Simulation summary

compound; case; functional; remark; (+1/0) charge transition level above the VBM of In₀.₅Ga₀.₅As [eV]
substitutional As on the Ga site near the interface of Al₂O₃ on cation-terminated In₀.₅Ga₀.₅As(001); 3.1 Å into the In0.5Ga0.5As from interface 1, the upper cation-terminated (001) face of In0.5Ga0.5As against Al2O3; TASK; "one site in one model; the defect moves or rebonds away from this site; the same calculation in HSE06 missed its lab check"; 0.42